Relaxed structures from a DFT study of In on Hf's site near the interface of amorphous HfO2 on amorphous In3GaZn2O8

They can include metastable forms and reference structures, such as a clean host or a free molecule. Learned potentials proposed many of the starting structures, and made any amorphous part.

A periodic cell (Ga20Hf79In61O320Zn40, net moment 1 μB), relaxed in HSE06:
520
Lattice="11 11 0 -11 11 0 0 0 26.6804" pbc="T T T"
O 4.344 5.776 0.325
In 1.717 9.242 0.267
O 4.335 16.79 0.33
In 1.715 20.249 0.263
O -5.952 11.032 0.527
O 5.041 11.031 0.531
Ga 0.831 4.08 0.75
O -7.527 8.295 0.719
O 3.476 8.287 0.719
Ga 0.831 15.081 0.757
O -0.496 5.395 0.917
O -0.492 16.4 0.917
In -1.36 1.826 0.955
In -1.363 12.83 0.958
O 0.405 7.787 1.12
Zn -5.929 12.892 1.103
Zn 5.059 12.887 1.109
O 0.405 18.792 1.116
O -3.97 5.316 1.429
Zn -4.099 7.401 1.423
Zn 6.901 7.4 1.421
O -3.969 16.313 1.431
O -3.575 9.674 1.473
O 7.426 9.673 1.467
O -2.146 7.36 1.57
O -2.145 18.36 1.564
In -1.393 9.403 1.793
In -1.393 20.403 1.789
O 0.603 2.593 1.911
O 0.694 10.216 1.898
In -9.096 11.948 1.927
In 1.899 11.944 1.934
O 0.603 13.594 1.917
O 0.695 21.222 1.894
O 1.939 5.072 1.959
In -6.151 9.526 1.957
In 4.848 9.524 1.959
O 1.938 16.073 1.968
In 3.659 6.53 2.1
In 3.656 17.536 2.109
Zn -3.788 11.419 2.299
Zn 7.211 11.419 2.292
In -2.105 5.277 2.353
Ga 0.73 6.462 2.402
O -7.437 13.158 2.429
O 3.557 13.155 2.439
Zn -5.061 15.14 2.45
Zn 5.932 15.137 2.434
In -2.102 16.277 2.352
Ga 0.729 17.468 2.401
O -1.769 11.417 2.484
O 9.231 11.416 2.48
O -4.554 13.293 2.512
O 6.444 13.292 2.509
O -1.828 3.215 2.768
O -5.625 7.635 2.759
O 5.376 7.632 2.756
O -1.825 14.216 2.772
O -7.893 10.416 2.919
O 3.107 10.411 2.923
Zn 3.021 3.824 3.26
O 2.115 7.363 3.266
Zn 3.023 14.825 3.269
O 2.112 18.371 3.265
O 4.601 5.044 3.443
O 4.604 16.044 3.44
O -5.239 10.714 3.548
O 5.761 10.713 3.546
O -0.511 5.982 3.656
In 1.519 9.255 3.689
O -0.512 16.988 3.655
In 1.519 20.263 3.689
Zn -6.798 11.851 3.846
O -0.757 9.104 3.883
Zn 4.199 11.845 3.854
O -0.755 20.108 3.881
In -0.002 3.35 3.999
Zn -3.23 13.444 3.968
Zn 7.763 13.447 3.966
In 0.005 14.348 4.004
O -3.108 5.635 4.241
O -3.108 16.635 4.239
O 0.649 1.283 4.312
O 0.651 12.28 4.313
In -1.073 11.121 4.524
In 9.926 11.124 4.522
O 1.842 3.998 4.741
In -5.245 6.586 4.66
In 5.754 6.591 4.659
In -1.781 7.395 4.668
In -1.781 18.399 4.664
O 1.846 14.999 4.753
O -3.738 8.105 4.869
O 7.263 8.108 4.864
O -3.006 11.683 4.944
O 7.994 11.686 4.939
In -4.387 9.943 5.321
In 6.614 9.947 5.319
O -7.549 12.312 5.506
O 3.453 12.308 5.515
O -1.204 3.676 5.636
O -1.2 14.679 5.638
O 3.813 6.915 5.665
O -9.175 9.306 5.738
O 1.824 9.312 5.738
O -3.934 14.102 5.678
O 7.06 14.102 5.679
O 3.813 17.909 5.667
Ga -2.91 15.661 5.849
Ga -2.914 4.658 5.85
In 2.583 5.27 6.196
In 2.592 16.261 6.218
O -4.69 5.519 6.348
O -6.28 9.709 6.319
O 4.724 9.709 6.321
In -9.489 12.103 6.256
In 1.512 12.088 6.257
O -4.688 16.524 6.345
Ga -7.671 8.47 6.506
Ga 3.329 8.476 6.507
O -0.377 11.012 6.529
O 10.628 11.017 6.53
O -1.113 18.909 6.547
O -1.113 7.905 6.551
Zn -5.496 14.597 6.846
Ga -6.759 11.403 6.913
Ga 4.244 11.401 6.925
In 7.614 12.431 6.947
Zn 5.5 14.597 6.871
Zn 0.297 9.154 6.976
In -3.39 12.427 6.952
Zn 0.298 20.159 6.974
O -3.584 10.363 7.205
O 7.429 10.366 7.196
O 3.822 4.245 7.448
O -5.448 12.574 7.395
O 5.556 12.575 7.393
O -2.195 5.294 7.454
O 1.006 5.499 7.465
O 3.829 15.264 7.491
O -2.193 16.297 7.453
O 1.012 16.494 7.484
In -0.433 3.956 7.66
In -0.432 14.954 7.662
O 0.84 2.233 7.92
Ga -1.854 7.024 7.942
O -8.277 11.276 7.916
O 2.72 11.268 7.919
O 0.835 13.227 7.916
Ga -1.854 18.028 7.937
O -1.929 2.303 8.065
O -1.933 13.3 8.067
Zn -4.641 6.046 8.168
O 2.793 8.102 8.231
Zn -4.636 17.051 8.166
O 2.802 19.101 8.236
In -0.713 11.564 8.568
In 10.288 11.568 8.569
O -3.466 7.541 8.736
O 7.534 7.548 8.733
O -4.672 15.08 8.791
O 6.329 15.077 8.807
O 0.456 9.754 8.861
O 0.466 20.755 8.86
Zn 1.463 6.707 8.962
Zn 1.469 17.708 8.974
In -3.978 9.642 9.083
In 7.028 9.659 9.078
O -0.596 7.001 9.29
O -0.595 18.006 9.283
Zn -5.587 12.319 9.41
Zn 5.426 12.326 9.41
Zn -8.876 12.918 9.361
Zn 2.124 12.91 9.352
In 4.289 4.463 9.482
In -8.399 9.769 9.523
In 2.593 9.762 9.534
In 4.298 15.458 9.538
O -5.99 10.386 9.571
O 5.028 10.394 9.557
In -2.984 3.354 9.749
O -1.98 10.031 9.737
O 9.029 10.033 9.731
O -3.72 12.264 9.731
O 7.293 12.255 9.72
In -2.989 14.355 9.745
O -0.97 4.221 9.786
O -5.736 6.41 9.826
O 5.257 6.407 9.828
O -0.974 15.223 9.786
O 3.978 13.447 9.877
O -7.018 13.461 9.891
O 2.652 5.616 10.2
O 2.656 16.647 10.246
Ga -0.504 8.786 10.26
Ga -0.504 19.79 10.255
O -0.585 1.184 10.522
O -0.588 12.183 10.52
O 1.322 8.034 10.696
O -8.686 11.43 10.742
O 2.304 11.434 10.743
O 1.317 19.027 10.701
Ga -1.205 5.885 10.783
Ga -1.203 16.893 10.771
In -3.998 7.034 10.979
In 7.003 7.053 10.963
In 3.745 7.155 11.134
O -4.371 9.048 11.148
In 3.778 18.163 11.136
O 1.641 2.939 11.185
O -2.996 5.25 11.167
O 6.647 9.068 11.154
In -2.491 11.573 11.246
In 8.508 11.572 11.25
O 1.645 13.956 11.174
O -2.999 16.261 11.158
O -1.845 7.644 11.323
O -1.837 18.652 11.318
O -7.438 9.128 11.536
O 3.582 9.137 11.504
Ga -5.847 10.11 11.528
Ga 5.161 10.124 11.52
In -0.4 3.015 11.579
In -0.391 14.014 11.571
O -2.493 2.693 11.771
Zn -10.25 11.379 11.846
Zn 0.745 11.366 11.848
O -2.49 13.7 11.771
In -7.443 12.895 11.921
In 3.561 12.908 11.91
In 2.014 4.772 12.075
O -0.205 9.667 12.084
O 4.044 15.057 12.1
In 2.03 15.77 12.101
O -0.199 20.68 12.08
O 4.02 4.024 12.167
O -0.141 5.198 12.173
O -5.581 11.855 12.226
O 5.426 11.876 12.21
O -0.134 16.221 12.162
O -5.59 6.729 12.544
O 5.431 6.739 12.535
In 1.329 8.298 12.789
In 1.33 19.322 12.773
Zn -2.943 4.2 12.916
Zn -2.924 15.217 12.898
O 2.622 6.587 13.02
O -2.946 10.678 13.016
O 8.057 10.69 13.025
In -1.874 8.776 13.082
In -1.874 19.791 13.077
O -0.161 1.52 13.164
Ga 5.025 5.086 13.195
O -0.164 12.518 13.156
O 2.595 17.586 13.164
Ga 4.978 16.075 13.268
O -8.371 12 13.572
O 2.636 12.026 13.564
O -5.799 9.824 13.671
O 5.193 9.861 13.671
O -0.303 7.462 13.848
O -4.587 15.125 13.812
O 6.398 15.084 13.805
O -0.289 18.491 13.85
O 1.24 14.942 13.948
O 1.268 3.939 13.964
Zn -5.126 8.02 13.984
Zn 5.889 8.065 13.953
O -3.264 7.749 14.12
O -3.252 18.732 14.091
Hf -4.622 11.362 14.203
Hf 6.36 11.414 14.208
Zn -7.621 10.36 14.333
Zn 3.364 10.379 14.335
O -1.796 4.592 14.43
Hf -0.008 5.573 14.396
O -1.801 15.61 14.424
Hf -0.017 16.588 14.364
O -8.761 8.764 14.647
Hf 1.21 2.038 14.687
O 2.144 8.868 14.654
Zn 9.8 11.744 14.707
Zn -1.203 11.762 14.699
Hf 1.216 13.035 14.685
O 4.35 5.29 15.025
O 4.319 16.294 15.001
O -5.751 12.891 15.086
O 5.214 12.923 15.103
Hf 3.135 17.992 15.338
In 3.1 7.142 15.439
O -10.499 10.957 15.395
O 0.497 11.018 15.418
O -2.905 11.424 15.393
O 8.081 11.461 15.384
Zn -2.705 6.713 15.584
Zn -2.719 17.711 15.574
O -0.533 2.45 15.672
O 4.984 7.923 15.656
O -6.104 7.963 15.679
O -0.533 13.463 15.658
O 1.484 5.939 15.85
Hf -5.045 14.778 15.792
Hf 5.824 14.895 15.779
O 1.488 16.917 15.822
O -5.121 10.747 16.189
O 5.874 10.765 16.189
O -8.51 13.401 16.233
O 2.47 13.392 16.242
O -0.992 5.946 16.268
O -7.875 10.721 16.288
O 3.122 10.729 16.306
O -0.981 16.961 16.252
Hf -1.742 3.861 16.444
O -4.052 5.451 16.394
O -3.431 13.776 16.371
O 7.487 13.808 16.392
Hf -1.678 14.886 16.443
O -4.099 16.456 16.374
Hf -9.626 9.742 16.676
Hf 1.353 9.78 16.695
Hf -6.643 12.198 16.856
Hf 4.353 12.211 16.859
O -3.354 7.932 17.082
O 7.646 7.927 17.07
Hf -5.182 8.922 17.204
Hf 5.815 8.928 17.202
Hf -3.184 11.88 17.327
Hf 7.785 11.915 17.315
O -6.258 14.366 17.317
O 2.486 18.831 17.261
O 2.464 7.943 17.424
O -0.216 8.298 17.389
O 4.672 14.393 17.353
O -0.198 19.301 17.381
O 0.129 4.117 17.613
O 0.145 15.123 17.611
Hf 0.635 6.428 17.66
O -1.508 10.681 17.684
O 9.471 10.689 17.669
Hf 0.663 17.436 17.651
Hf 1.998 3.326 17.915
Hf 2.028 14.32 17.926
O -1.75 2.083 18.244
O -2.371 4.656 18.226
O -2.381 15.66 18.201
O -5.03 12.266 18.327
O 5.954 12.276 18.332
O -1.745 13.073 18.263
Hf -1.959 19.813 18.345
Hf -3.918 6.021 18.361
O -5.691 7.395 18.444
O 5.306 7.401 18.441
Hf -1.955 8.806 18.367
Hf -3.939 17.035 18.355
O -6.496 9.905 18.523
O 4.507 9.905 18.535
O -3.766 10.024 18.527
O 7.225 10.02 18.521
O -9.706 10.684 18.471
O 1.286 10.706 18.498
O 2.175 5.186 18.723
O -7.623 12.91 18.673
O 3.368 12.893 18.69
O 2.187 16.192 18.718
O 0.905 2.137 19.129
O 0.899 13.157 19.147
Hf -0.514 0.572 19.229
Hf -0.51 11.577 19.255
O -5.03 15.817 19.336
O 5.975 15.817 19.342
Hf -0.958 3.685 19.447
Hf -7.374 8.158 19.401
Hf 3.573 8.164 19.357
Hf -0.951 14.688 19.444
O -0.322 5.879 19.524
O -2.654 7.192 19.515
Hf -5.746 13.995 19.451
Hf 5.247 13.999 19.458
O -0.313 16.893 19.503
O -2.659 18.193 19.501
O 1.511 18.734 19.747
O 1.467 7.728 19.805
O -0.989 9.507 20.022
Hf -5.099 10.701 20.034
Hf 5.902 10.697 20.04
O -0.975 20.494 19.995
Hf -8.497 11.691 20.084
Hf 2.503 11.688 20.104
O -4.17 13.454 20.524
O 6.829 13.456 20.528
Hf 1.525 5.792 20.65
O 3.613 6.58 20.648
Hf 1.53 16.796 20.64
O -1.163 1.945 20.704
O -2.288 4.506 20.745
O -8.279 9.728 20.742
O 2.719 9.721 20.741
O -6.479 12.043 20.72
O 4.523 12.045 20.736
O -1.166 12.962 20.723
O -2.293 15.516 20.724
O 3.626 17.576 20.667
O -5.929 9.037 20.909
O 5.091 9.059 20.936
O 0.484 3.996 21.042
O -10.356 11.196 20.999
O 0.643 11.202 21.023
O 0.479 15.016 21.042
O -6.701 14.693 21.146
Hf -1.696 17.354 21.137
Hf -1.699 6.346 21.157
Hf 0.704 9.088 21.217
O 4.301 14.697 21.161
Hf 0.712 20.088 21.191
O -3.679 10.644 21.391
O 7.352 10.655 21.373
O -8.694 12.932 21.715
O 2.306 12.942 21.727
O 0.097 6.978 21.917
O 0.111 17.996 21.88
Hf -3.508 14.506 22.01
Hf 7.482 14.503 22.015
Hf 0.324 2.153 22.078
O -2.952 7.619 22.114
Hf 0.325 13.165 22.089
O -2.946 18.617 22.103
Hf 4.391 5.506 22.211
Hf 4.391 16.499 22.235
O -4.594 5.225 22.398
O -4.591 16.223 22.388
O 2.263 5.646 22.542
O 2.256 16.644 22.539
Hf 3.91 9.147 22.595
Hf -7.094 9.151 22.602
Hf -2.787 9.534 22.675
Hf 8.215 9.533 22.662
Hf -6.842 13.163 22.653
Hf 4.156 13.157 22.663
O 1.966 8.571 22.832
O -0.774 9.411 22.815
O 1.968 19.572 22.822
O -0.77 20.413 22.796
O -2.154 5.362 23.089
O -6.79 11.048 23.121
O 4.202 11.045 23.128
O -2.145 16.359 23.073
O -2.106 2.622 23.284
O -6.201 7.385 23.278
O 4.793 7.374 23.275
O -4.804 13.373 23.264
O 6.193 13.37 23.274
O -2.106 13.629 23.291
O 4.043 4.063 23.629
O 4.036 15.059 23.645
O 0.605 0.684 23.721
O 0.598 11.692 23.731
O 0.425 3.254 23.817
Hf -3.738 6.598 23.81
Hf 1.35 6.875 23.828
O 0.426 14.263 23.826
Hf -3.733 17.593 23.8
Hf 1.353 17.878 23.824
O 8.62 10.917 24.249
O -3.72 8.659 24.272
O 7.281 8.653 24.263
O -2.381 10.924 24.257
Hf -1.279 4.217 24.554
O -7.787 12.841 24.56
O 3.212 12.835 24.571
Hf -1.284 15.226 24.559
Hf -0.485 10.262 24.7
Hf -3.463 12.714 24.681
Hf 7.542 12.706 24.679
Hf -0.483 21.258 24.687
O -7.249 9.218 24.849
O -0.066 5.917 24.913
O 3.755 9.21 24.852
O -4.86 11.205 24.942
O 6.14 11.201 24.945
O -0.062 16.923 24.907
O -5.244 5.815 25.009
O 5.766 5.814 25.005
O 2.812 17.322 25.046
O 2.812 6.313 25.052
O 0.59 8.516 25.247
O 0.594 19.519 25.239
Hf 1.173 1.91 25.259
Hf -6.867 11.133 25.264
Hf 4.129 11.124 25.268
Hf 1.172 12.914 25.266
O -2.96 3.513 25.489
O -2.586 6.264 25.489
O -2.96 14.517 25.495
O -2.574 17.252 25.476
Hf 3.85 4.345 25.597
Hf -6.509 7.408 25.594
Hf 4.494 7.398 25.587
Hf 3.851 15.352 25.611
Hf -3.702 9.906 26.08
Hf 7.3 9.898 26.073
O -0.148 0.58 26.191
O -0.404 3.128 26.209
O -1.699 9.163 26.222
O -0.15 11.587 26.202
O -0.405 14.133 26.214
O -1.697 20.158 26.214
O 2.163 3.521 26.277
Zn -4.235 4.696 26.307
O 2.163 14.525 26.284
Zn -4.244 15.694 26.31
Hf -0.972 7.118 26.366
O -5.731 14.191 26.393
O 5.265 14.207 26.42
Hf -0.969 18.12 26.362
O -8.618 11.305 26.504
O 2.378 11.297 26.508
O -4.955 8.316 26.56
O 6.047 8.311 26.555
O -3.048 11.973 26.635
O 7.958 11.968 26.63
